DFT results

cubic NiP$_{2}$ (space group Pa$\bar{3}$, cubic) / r2SCAN meta-GGA / ρ 4.98 g/cm3 / energy relative to competing phases 10 meV/atom / cohesive energy E$_{c}$ 4.23 eV per atom / Fermi-level density of states 0.06 per eV per atom [experimental value: density 4.86 g/cm³ (pyrite, 298 K)]